DFT results

## B1 magnesium oxide, Fe_{Mg}, charge 0, spin 2, about C2h symmetry, nucleus: Mg with 6 O at 2.06 to 2.11 Å, 4.21 Å from the atom with the most spin, mean of 4 alike
HSE06 results
²⁵Mg nuclear quadrupole coupling constant: -1.25 MHz
asymmetry parameter η: 0.20
Voronoi atomic spin population ρ: 0.003 electrons
atomic s spin population ρs (PAW sphere): 0.001 electrons
p contribution to the site's PAW-sphere spin magnetisation: 0.001 electrons